Simulation summary

| Crystal | Symmetry | Method | Result |
|---|---|---|---|
| tetragonal intermetallic Hf4ZrCo5 | No. 123 | r²SCAN | net magnetization 0.49 μB per atom |
| monoclinic copper chromium fluoride CuCrF5 | No. 12 | r²SCAN+U shifted to the HSE06 gap | principal refractive index at 589 nm (axis nearly normal to the ab plane) 1.49; refractive index for 589 nm light polarised parallel to the b-axis 1.57; n (λ = 589 nm, E at 9° to a) 1.61 |
| cubic intermetallic Ba2GaSn6 | No. 225 | r²SCAN | average Ba Bader charge 1.20 e; average Ga Bader charge 0.06 e; average Sn Bader charge -0.41 e |
| monoclinic tantalum vanadium sulfide Ta2VS6 | No. 12 | r²SCAN+rVV10 | V spin moment magnitude (with SOC) 1.77 Bohr magnetons |
| orthorhombic intermetallic ZrPdAu2 | No. 59 | r²SCAN | D(EF) 0.43 per eV per atom |
| monoclinic C11H14ClNO2 | No. 4 | r²SCAN+rVV10 | E_hull 189 meV atom⁻¹; cohesive energy per atom 4.70 eV atom⁻¹; crystallographic density Dx 1.42 g/cm³ |
| Pt2InS3 | P-3m1 | r²SCAN | bare Drude plasma energy 2.52 eV; lowest principal unscreened plasma frequency 2.35 eV; lowest plasmon energy ħω_pl 20.26 eV; αs (opaque sample) 53 %; visible light transmittance of a 10 nm film 40 %; hyperbolic bandwidth 0.00 eV |
| LaRh2B2 | Fddd | r²SCAN | electron occupation of the 5d subshell per lanthanum atom 1.9; centroid of the occupied La 5d PDOS (EF = 0) -3.14 eV; electron occupation of the 4f subshell per lanthanum atom 0.2; centroid of the occupied La 4f PDOS (EF = 0) -2.45 eV; electron occupation of the 4d subshell per rhodium atom 8.1; centroid of the occupied Rh 4d PDOS (EF = 0) -3.79 eV |
| monoclinic Y4GaTeSe2 | No. 10 | r²SCAN+rVV10 | electron occupation of the 4d subshell per yttrium atom 2.1; centroid of the occupied Y 4d PDOS (EF = 0) -3.07 eV; electron occupation of the 4s subshell per gallium atom 1.2; centroid of the occupied Ga 4s PDOS (EF = 0) -6.11 eV; electron occupation of the 4p subshell per gallium atom 2.6; centroid of the occupied Ga 4p PDOS (EF = 0) -1.25 eV |
| triclinic intermetallic La4FeGa | No. 2 | r²SCAN | electron occupation of the 4s subshell per gallium atom 1.2; centroid of the occupied Ga 4s PDOS (EF = 0) -5.76 eV; electron occupation of the 4p subshell per gallium atom 2.1; centroid of the occupied Ga 4p PDOS (EF = 0) -1.22 eV |
| HfPd4Zn3 | Pmma | r²SCAN | Im ε_inter at ħω = 3 eV 13; Im ε_inter at ħω = 5 eV 7.5 |
| tetragonal strontium magnesium zinc oxide SrMgZn2O4 | No. 121 | HSE06 | calculated minimum direct band gap 3.40 eV; calculated band gap with SOC 3.08 eV |